DFT results

[HSE06 (partly with r²SCAN force constants) + T-matrix] wurtzite AlN (P63mc), Ga on Al's site, neutral (remark: not checked against measurements): resonant phonon-scattering frequency = 5.5 THz
[ωB97X-D3(BJ)] gaseous TeHCl, name: chlorohydridotellurium: harmonic wavenumber (mode 1 of 3 in ascending order) = 397 cm-1, harmonic wavenumber (mode 2 of 3 in ascending order) = 688 cm-1, harmonic wavenumber (mode 3 of 3 in ascending order) = 2199 cm-1
[ωB97X-D3(BJ)] gaseous Mo(CO)4(OH2)⁻, doublet, anion of: aquatetracarbonylmolybdenum: shortest Mo-C distance (center to ligand) = 1.917 Å, longest Mo-C distance (center to ligand) = 2.024 Å, Mo-O distance (center to ligand) = 2.465 Å, smallest C-Mo-C angle = 86 degrees, largest C-Mo-C angle = 165 degrees, smallest C-Mo-O angle = 91 degrees
[B2GP-PLYP-D3(BJ)//ωB97X-D3(BJ)] HfOF⁺ formation from gas-phase HfOF₂ (e⁻ + HfOF₂ → HfOF⁺ + F + 2e⁻) (remark: not checked against measurements): thermochemical threshold energy at 0 K = 14.07 eV
[HSE06 on r²SCAN geometries] a-InGaZnO (In:Ga:Zn = 3:1:2), In atom (neighbours O at 2.11, 2.12, 2.16, 2.19, 2.21 and 2.24 Å; nearest metal In at 3.13 Å; 4.6 Å from the defect) at an O vacancy (charge +1; the missing O was bonded to 2 In and 1 Ga; nearest metals Ga at 1.7 Å, In at 2.2 Å, In at 2.4 Å, Ga at 3.2 Å and Zn at 3.4 Å) (remark: a learned potential made the glass; it may ionize in a larger cell; this form is never the stable one in HSE06): net s spin on the atom (in its PAW sphere) = 0.003 electrons, net p spin on the atom (in its PAW sphere) = 0.002 electrons, net d spin on the atom (in its PAW sphere) = 0.002 electrons
[r²SCAN on HSE06 geometries] α-Al₂O₃, substitutional arsenic impurity at the oxygen site, charge 0, spin 1/2, about C2 symmetry, nucleus: Al with 5 O at 1.78 to 2.18 Å, 2.28 Å from the atom with the most spin, mean of 2 alike: quadrupole coupling eQVzz/h of ²⁷Al = -12.6 MHz, net spin on the atom (in its Voronoi cell) = 0.046 electrons
[r²SCAN+rVV10] hydroxylated (101) face of α-cristobalite SiO₂ with 4.9 OH nm⁻² present as single silanols, band of the O-H stretch of OH bonded to two Hf (one mode per cell) at the reacting site after the step Hf-O-H* + HfCl4 → Hf-O-HfCl3* + HCl (earlier: HfCl4 binds at O-H and loses Cl as HCl, then H2O replaces the grafted group's Cl with OH, releasing HCl (three times)), cell area 1.6 nm² (remark: not checked against measurements; the product may have lower forms): infrared intensity (per cell, field normal to the surface) = 2.3 km/mol
[r²SCAN] interstitial S at the (10 6̄ 4̄ 1)/(8 6̄ 2̄ 9̄) asymmetric grain boundary (70°) of hcp Ru, site no. 1 of 76 in order of increasing energy from a machine-learning potential, 0.99 solutes per nm²: shortest S-Ru distance = 2.14 Å, Bader charge of the S solute = -0.58 e, Voronoi volume of the S solute = 12.4 Å³
[ωB97X-D3(BJ)] gaseous SbH2Ph⁺, doublet, cation of: dihydrido(phenyl)antimony: zero-point energy = 2.859 eV
[r²SCAN molecular dynamics] fluorinated monoclinic HfO₂(1̄11) at a coverage of 18.3 F nm⁻², one impact of a neutral 15 eV Ar atom, incidence: normal, impact parameters: 1.14 Å (F, 1.0 Å above origin) and 1.30 Å (Hf, 0.5 Å below origin), slab temperature: 0 K, depth origin: topmost host atom, positive downward (remark: the total energy wasn't well conserved; one trajectory, not a mean): gain in potential energy (at 1.3 fs) = -0.02 eV, gain in potential energy (at 8.9 fs) = 0.09 eV, gain in potential energy (at 16.7 fs) = 1.13 eV, gain in potential energy (at 25.1 fs) = 3.84 eV, gain in potential energy (at 35.6 fs) = 5.63 eV, gain in potential energy (at 52.1 fs) = 7.49 eV
[r²SCAN+rVV10//rev-vdW-DF2] the reaction CH3C(CH2)O* → CH3C(CH)O* + H* on Mo(110) (remark: the same calculation in rev-vdW-DF2 missed its lab check): activation barrier from the adsorbed reactant = 0.46 eV
[rev-vdW-DF2//r²SCAN+rVV10] anatase TiO₂(101) following replacement of oxygen by fluorine on the bare surface, 3.4 O/nm² removed and 2 F added per O, removal of one surface atom as TiF4(g), 1.16 nm² surface cell (remark: not checked against measurements; an upper bound): removal energy (at the easiest site found, with any ligands taken from the surface) = 2.87 eV
[scalar-relativistic r²SCAN] single gas-phase pair of neutral Sn and I atoms, lowest-lying state found, unrestricted orbitals: expectation value of S² (0.8 Å apart) = 3.80, expectation value of S² (0.9 Å apart) = 0.76, expectation value of S² (1 Å apart) = 0.77, expectation value of S² (1.1 Å apart) = 0.76, expectation value of S² (1.2 Å apart) = 0.76, expectation value of S² (1.3 Å apart) = 0.76
[rev-vdW-DF2] ScSi (Cmcm, #63), (021)-oriented surface, outer planes as cut: Si/Si/Sc/Sc at depths of 0.0/0.5/1.6/1.8 Å, axes: 4.0 × 9.9 × 3.7 Å (remark: not checked against measurements): surface energy (at mid-range chemical potentials) = 2.17 J/m2, surface energy (Si-poor limit) = 2.53 J/m2, surface energy (Si-rich limit) = 1.81 J/m2
[r²SCAN-D4//ωB97X-D3(BJ)] gas-phase reaction HN(CH3)2 + SiCl(OSiH3)3 → HCl + Si(OSiH3)3(N(CH3)2), second reactant: a molecular model of a chloride; surface modeled: silica (remark: not checked against measurements): transition-state enthalpy at 298 K (relative to the separated reactants, singlet path, step 2 of 2) = -23.3 kJ/mol
[HSE] C dangling bond (backed by three Si, a C adatom over a second-layer C) near the interface of SiO2 on the polar faces of 4H-SiC (model 2), 0.4 Å into the a-SiO₂ from interface 1, (0001) Si face of 4H-SiC in contact with SiO₂ (remark: one site in one model; one charge is only metastable; this method missed its lab check): transition level above valence band of 4H-SiC (0/-1) = 3.37 eV, transition level below conduction band of 4H-SiC (0/-1) = -0.24 eV, transition level above valence band of amorphous SiO2 (0/-1) = 5.63 eV, transition level below conduction band of amorphous SiO2 (0/-1) = 1.84 eV
[LAK on r²SCAN geometries] a-InGaZnO (In:Ga:Zn = 1:3:2), Zn atom (bonded to 4 O; 3.38 Å from the defect) at interstitial H (charge -1; as a hydroxyl; nearest metals Ga at 2.4 Å, In at 2.7 Å, In at 2.8 Å, Ga at 3.1 Å and Zn at 3.4 Å) (remark: such values missed their lab check; a learned potential made the glass; metals trap two of the electrons, and in HSE06 such forms are almost never as stable as charge +1): quadrupole coupling C_Q of ⁶⁷Zn = 41.4 MHz
[optB88-vdW//rev-vdW-DF2] COOH* → COH* + O* on Co(0001) (remark: not checked against measurements): reaction energy (each species adsorbed separately) = -0.45 eV
[r²SCAN+rVV10] interstitial B at the coincidence interface of Si-terminated CoSi2(111) with two sheets of graphene, one solute atom per 1.10 nm², matched at 3:7 surface cells, rotated by 10.9°, graphene strained by 0.1% and 0.1% (remark: not checked against measurements; an idealized interface, with no sites tried inside the graphene): segregation energy from an interstitial site in bulk CoSi2 (negative if bound) (most stable site) = -1.86 eV
[DD-PBE0 on HSE06 geometries] InGaZnO₄ (P2/m, #10), vacancy–hydrogen defect pair (V_Zn–Hᵢ), Ga and Zn ordered in rows, charge 0, spin 1/2, about C1 symmetry, nucleus: O with 1 Ga at 1.94 Å and 3 In at 2.21 to 2.23 Å, 2.67 Å from the atom with the most spin (remark: this charge is never the stable one): isotropic ¹⁷O hyperfine coupling a = -5.68 MHz, axial ¹⁷O hyperfine coupling b (A∥ = a + 2b) = -7.18 MHz, quadrupole coupling eQVzz/h of ¹⁷O = -1.55 MHz, net spin on the atom (in its Voronoi cell) = 0.038 electrons
[ωB97M-V//r²SCAN+rVV10] HfF₄(100) with one added HfF₄ unit, reaction HfBr2* + F* + SiBr4(g) → HfBr3* + SiFBr3(g) at the added Hf atom (originally bonded to 6 F), 1.52 nm² surface cell (remark: not checked against measurements): reaction energy of the ligand's uptake = -0.25 eV
[optB88-vdW//rev-vdW-DF2] SiH₂Cl/TiSi(210) adsorption system (Si-terminated surface, crystal axes chosen so that b < c < a) (remark: the same calculation in rev-vdW-DF2 missed its lab check): formation energy (against SiH4(g), HCl(g) and H2(g)) = -1.92 eV
[ωB97M-V//r²SCAN+rVV10] Cl-covered Ge(001)-2×1, reaction GeH2(g) + Cl* → GeH2Cl* (insertion in a surface bond) at a surface Ge atom, 2.56 nm² cell (remark: not checked against measurements; a barrierless path may exist; a lower path may exist): activation barrier (from the adsorbed state) = 0.03 eV, transition-state energy (relative to the separated reactants) = -0.48 eV, reverse barrier = 1.70 eV, overall barrier (largest rise from any state to a later one) = 0.06 eV
[LAK on r²SCAN geometries] amorphous Ga-Zn oxide (Ga:Zn = 1:5), Zn atom (bonded to 4 O; 2.61 Å from the defect) at an O vacancy holding one H (charge -1; as H on metal; the missing O was bonded to 2 Ga and 1 Zn; nearest metals Ga at 1.7 Å, Zn at 1.8 Å, Ga at 2.5 Å, Zn at 3.1 Å and Zn at 3.3 Å) (remark: such values missed their lab check; a learned potential made the glass; metals trap two of the electrons, and in HSE06 such forms are almost never as stable as charge +1): quadrupole coupling C_Q of ⁶⁷Zn = 25.2 MHz
[r²SCAN+rVV10] Hf₀.₅Zr₀.₅O₂ in space group Pca2₁ (No. 29), (101) layer biaxially strained by +1%, one Hf₁₆Zr₁₆O₆₄ quasirandom cell, no configurational averaging: density = 8.180 g/cm³, effective polar phonon frequency = 300 cm-1
[rev-vdW-DF2//r²SCAN+rVV10] clean Cu(111), reaction Hf(NEtMe)4 → Hf(NEtMe)3* + NEtMe* (Hf(NEtMe)4 = tetrakis(ethylmethylamido)hafnium) at a full inhibitor layer of acetic acid (bound by AcOH → C2H3O2* + ½ H2; 6.7 per nm²), less one molecule per cell,, 1.48 nm² supercell (remark: not checked against measurements; the inhibitors move aside, over an unknown barrier): transition-state energy (relative to the separated reactants) = 0.90 eV, activation barrier (from the adsorbed state) = 1.52 eV, shift of the transition-state energy by the inhibitor (inhibited less uninhibited surface, each at its best site) = 1.77 eV, reaction energy (from the separated reactants to the adsorbed products) = -0.83 eV
[ωB97M-V/SMD//B3LYP-D4 with no outer waters] aqueous conversion of [Ta(HPO4)(OH)3(H2O)2] (distorted octahedral, singlet, ligand bound by 1 phosphoryl O, protonated at phosphoryl O) to [Ta(HPO4)(OH)3(H2O)] (octahedral, singlet, ligand bound by 2 phosphoryl O, protonated at phosphoryl O), balanced by liquid water; ligand, in any protonation state: phosphate (remark: not checked against measurements): standard Gibbs energy change at 25 °C = -7.0 kJ/mol
[ωB97M-V] the gas-phase reaction TaHI4 → TaI3 + HI (remark: spin-contaminated): magnitude of the transition state's imaginary frequency = 102 cm-1, Ta-H distance in the transition state (breaking bond) = 2.171 Å, Ta-I distance in the transition state (breaking bond) = 3.722 Å, I-H distance in the transition state (forming bond) = 1.716 Å
[HSE06 ΔSCF on r²SCAN geometries] amorphous In-Zn-O with In:Zn = 1:5, random atom, defectless (remark: not checked against measurements; a learned potential made the glass): core-level Zn 2p binding-energy shift (relative to its element's mean in the defect-free film, lowest of 4 sites) = -0.21 eV, core-level Zn 2p binding-energy shift (relative to its element's mean in the defect-free film, highest of 4 sites) = 0.27 eV, scatter (1σ) of the core-level Zn 2p binding-energy shift (over 4 sites) = 0.21 eV
[r²SCAN+rVV10] a free-standing (011) film of 12 cation layers cut from polar orthorhombic (Pca21) Hf0.5Zr0.5O2, polar axis c, Hf and Zr in alternate planes, bare, faces named by its polarization as cut (remark: not checked against measurements; the film left that phase as it relaxed, and what it became depends on the search): excess energy per surface area (mean of both faces, relative to the crystal) = 1.811 J/m², energy relative to the bulk monoclinic (P21/c) phase = 391.8 meV per cation, vacuum level at the polarization's positive face minus that at its negative face = 0.00 eV
[ωB97M-V/SMD//B3LYP-D4] Si–O bond cleavage in Si(OSiH₃)₂(OH)-OSiH₃ (SiO₂ cluster model) by HF with H₃PO₄ in aqueous solution, 3 extra explicit H2O, [preassociated etchant] = 1 M, associative mechanism (remark: this method missed its lab check): electronic energy of the reactant complex relative to the separated reactants = -37.4 kJ/mol, electronic energy of the first transition state relative to the separated reactants (Si-F forms) = -17.6 kJ/mol, electronic energy of the first intermediate relative to the separated reactants (adduct) = -32.8 kJ/mol, electronic energy of the second transition state relative to the separated reactants (H transfer) = -27.3 kJ/mol, electronic energy of the second intermediate relative to the separated reactants (adduct) = -38.9 kJ/mol, electronic energy of the third transition state relative to the separated reactants (Si-O breaks) = -37.0 kJ/mol
[RPBE + Boltzmann transport] Ni3Sn-type MoRh₃ (remark: the same calculation in r2SCAN missed its lab check): electron mean free path at 295 K, as ρλ over the phonon-limited resistivity (along a) = 4.70 nm, electron mean free path at 295 K, as ρλ over the phonon-limited resistivity (along c) = 3.80 nm, current-weighted electron mean free path at 295 K (along a) = 6.28 nm, current-weighted electron mean free path at 295 K (along c) = 5.25 nm